Computed values

| crystal | system | method | remark | distance from Ti to its nearest bonded Si neighbour [Å] | longest Ti–Si bond [Å] | surface–adsorbate Ti–Ru bond length [Å] |
|---|---|---|---|---|---|---|
| clean C54 TiSi2(001) surface | surface Ti atom (bonded to 10 Si, and to Ru of the adsorbate; 2.1 Å below the adsorbate-free surface's top heavy atom) beside reacted RuO4 (split into O3Ru (on Si and Ti) and O (on Si and Ti)), θ = 0.64 nm⁻² | r2SCAN+rVV10 | the thin slab distorts; the surface is metastable, as it has a lower form; other products may be lower | 2.62 | 3.06 | 3.43 |